Calculated properties

Q: What does DD-r2SCANH with spin-orbit coupling give for ordered Zr₁.₅Ti₀.₅GeO₆ (C2, no. 5)?
A: The calculated band gap is 5.7 eV.